HSE06 on r2SCAN geometries gives an O atom (bonded to 2 Ga and 2 Zn at 1.85 to 2.14 Å) in a-Ga-Zn-O (cation ratio Ga:Zn = 1:1) (non-defective cell, melt-quench realization 4) (remark: such values missed their lab check; a learned potential made the glass) a ¹⁷O C_Q of 3.27 MHz.

ωB97M-V/SMD//B3LYP-D4 predicts that the second transition state of W-O bond breaking during aqueous etching of WO3 with H3PO4 (modeled by the WO2(OH)-OWO2OH cluster) (6 further explicit waters, etchant at 1 mol/L, a path on which the metal first binds the new group; at this point: W-O breaks) (remark: the vibrations don't confirm a saddle) has a W-O WBO (bond to leaving group) of 0.05, an intrinsic atomic orbital (IAO) charge on the W center of 2.08 e and an IAO charge on the leaving O of -0.74 e.

PBEsol gives the band of the symmetric C-H stretch of CH3 bonded to C (6 modes per cell) at the reacting site after the step Si-H* + Mo(NtBu)2(NMe2)2 → Si-Mo(NtBu)2(NMe2)* + HNMe2 on hydrogen-terminated silicon (100)-(2×1) with one hydrogen atom at each end of every dimer (A_cell = 1.2 nm²) (remark: the product may have lower forms) a harmonic vibrational frequency (intensity-weighted average) of 2948 cm^-1.

PBEsol ΔSCF on r2SCAN+rVV10 geometries predicts that an F atom (bonded to 2 W of the surface; one of 2 alike) of reacted SF4 (split into S (on W) and 4 × F (on W)) on clean W(110) surface (areal coverage of 0.88 per square nanometer) (remark: not checked against measurements; other products may be lower) has a ΔEB(F 1s) + Φ(adsorbate-free surface), relative to the average over 4 F bonded to S in gaseous SF4 of -4.41 eV.

HSE06 ΔSCF on r2SCAN+rVV10 geometries predicts that a Cl atom (bonded to Mo, and to Zn of the surface) of intact adsorbed MoO2Cl2 on clean (10-10) surface of wurtzite ZnO (areal coverage of 0.75 per square nanometer) (remark: its lab check passed, but had no case like this; partly dissociated, with a bond stretched by over 18%; at best metastable, as a reacted form is lower) has a Cl 2p3/2 binding energy (referenced to the vacuum level of the adsorbate-free surface, calibrated to one measured line) of 204.09 eV.

r2SCAN+rVV10 predicts that the band of the bend of OH bonded to Zr (2 modes per cell) at the reacting site before the step Zr-O-H* + Hf(NMe2)4 → Zr-O-Hf(NMe2)3* + HNMe2 (earlier: ZrCl4 binds at O-H and loses Cl as HCl, then H2O replaces the grafted group's Cl with OH, releasing HCl (three times)) on α-cristobalite SiO2(101) surface with 4.9 single silanol groups per nm² (A_cell = 1.6 nm²) (remark: not checked against measurements; less sure, as it couples to atoms that were held) has an infrared intensity I⊥ (per cell, field perpendicular to the surface plane) of 3.3 km/mol.

HSE06 gives an O vacancy complexed with added fluorine near the interface of an Al2O3 film with its Ge(001) substrate (0.4 Å inside the amorphous Al2O3 layer from interface 1, the top (001) Ge face) (remark: one site in one model; one charge is only metastable; includes a wider rearrangement of the stack; this method missed its lab check) a -2/-3 trap level above the germanium valence band edge of 0.76 eV.

RPBE gives a Si dangling bond back-bonded to two O atoms and one Si atom near the SiO2/Si0.75Ge0.25(110) interface (Si0.75Ge0.25 strained to Si) (1.4 Å into the amorphous SiO2 from interface 1, total charge 0, reaction: Si-Cl + H2O → Si-OH + HCl) (remark: one path at one site in one model; a higher saddle may be missing; not checked against measurements) an ETS − [E(neutral passivated site) + E(H2O, gas)] of 1.33 eV.

PBE0-D3(BJ)//ωB97X-D3(BJ) gives the gas-phase oxidative addition Ru(chd)(CO)2 + PH3 → RuH(PH2)(chd)(CO)2 (chd: 1,3-cyclohexadiene) (remark: the same calculation in ωB97M-V missed its lab check on transition metals' reaction enthalpies; a species has a lower, rearranged form; the path may end in a higher isomer of the product) a H(products) − H(reactants) at 298 K of -78.8 kJ/mol.

r2SCAN+rVV10 predicts that HfO2 in the antipolar Pbca structure, dual-substituted on the cation sublattice with 3.12% Ba and 3.12% W (0 GPa, Hf30BaWO64 quasirandom supercell, single configuration) (remark: not checked against measurements) has an energy relative to the polar orthorhombic Pca2_1 phase of -23.3 meV per formula unit.

ωB97M-V/SMD//B3LYP-D4 predicts that aqueous-phase scission of the germanium–oxygen bond in Ge(OGeH3)2(OH)-OGeH3 (a molecular model for GeO2) by HF (3 additional explicit H₂O, etchant at 1 mol L⁻¹, associative reaction path) (remark: this method missed its lab check) has a ΔG‡ component at 25 °C from the electronic energy in vacuum of -50.1 kJ/mol, an implicit solvation contribution to the free energy barrier at 25 °C of 33.0 kJ/mol, a zero-point energy contribution to the Gibbs free energy of activation at 25 °C of 7.0 kJ/mol, a ΔH_therm contribution to ΔG‡(25 °C) of -2.9 kJ/mol and an entropic component of the activation free energy (−TΔS, 25 °C) of 58.8 kJ/mol.

r2SCAN gives vacancy-assisted Zr migration in HfN in Fm-3m, cubic (substitutional on the Hf site, paired with V_Hf) (remark: not checked against measurements) an impurity–vacancy binding energy (positive if attractive) of -0.01 eV.

r2SCAN predicts that β-Ga2O3 (C2/m) with As on 8.33% of the Ga sites (3.2×10²¹ cm⁻³) (periodic array of neutral dopants, site beside 6 O, at the undoped r2SCAN lattice, site symmetry m, no spin-orbit coupling) (remark: not checked against measurements) has a change in VBM energy due to doping, with the host atom cores as reference of -0.099 eV, a spectral weight retained by the valence band edge of 93 % and a projection of the VBM state onto As of 0.1 %.

HSE06 ΔSCF on r2SCAN+rVV10 geometries predicts that a surface Ga atom (bonded to 5 O; 1.7 Å below the adsorbate-free surface's top heavy atom) beside reacted AlEt3 (split into C4H10Al (on Ga and O) and C2H5 (on Ga)) on bare β-Ga2O3(010) (coverage 0.73 per nm²) (remark: its lab check passed, but had no case like this; the surface is metastable, as it has a lower form; its calibration, in a metal, may not carry over; other products may be lower) has a Ga 2p3/2 binding energy (referenced to the vacuum level of the adsorbate-free surface, calibrated to one measured line) of 1123.66 eV.

PBEsol ΔSCF on r2SCAN+rVV10 geometries predicts that a Cl atom (bonded to Cl) of intact adsorbed Cl2 on pristine GaN(10-10) (areal coverage of 1.01 per square nanometer) (remark: its lab check passed, but had no case like this; at best metastable, as a reacted form is lower; less sure, as electrons probably drifted into a level that the hole pulls down) has a Cl 2p3/2 binding energy (referenced to the vacuum level of the adsorbate-free surface, calibrated to one measured line) of 202.56 eV.

r2SCAN gives interfacial In in the Mo(110)/N-TiN(111) coincidence interface (N-terminated TiN) (solute replacing the most open Mo atom, one per 0.98 nm², 14:13 surface-cell coincidence, 0.8° rotation, strain on TiN 0.2% and -2.7%) (remark: not checked against measurements; an idealized interface, with no sites tried inside the TiN) a solute binding energy relative to a substitutional site in bulk Mo, negative if bound of -0.35 eV.